DFT results

SrAu9In2 (R-3m) was studied in r2SCAN, where its Re ε_r at 633 nm wavelength equals -7.1 and its imaginary dielectric function ε_2(633 nm) equals 11.

RhPdSn6 (C2/m) was studied in r2SCAN, where its Re ε_r at 633 nm wavelength equals -12 and its imaginary dielectric function ε_2(633 nm) equals 26.

Sr2MgAu4Si3 (P-4m2) was studied in r2SCAN, where its Re ε_r at 633 nm wavelength equals -1.1 and its imaginary dielectric function ε_2(633 nm) equals 14.

pyrite-type SiP2 was studied in r2SCAN, where its Re ε_r at 633 nm wavelength equals 29 and its imaginary dielectric function ε_2(633 nm) equals 9.1.

Ti5Sn3Se (P63/mcm) was studied in r2SCAN, where its Re ε_r at 633 nm wavelength equals 2.0 and its imaginary dielectric function ε_2(633 nm) equals 17.

Within r2SCAN, MgCu4Ge2 (R-3m) is found to have a Re ε_r at 633 nm wavelength of -9.0 and an imaginary dielectric function ε_2(633 nm) of 15.

Within r2SCAN, InSe (I4/mmm) is found to have a Re ε_r at 633 nm wavelength of 24 and an imaginary dielectric function ε_2(633 nm) of 12.

LaMgGa4 (P6/mmm) was studied in r2SCAN, where its Re ε_r at 633 nm wavelength equals -14 and its imaginary dielectric function ε_2(633 nm) equals 23.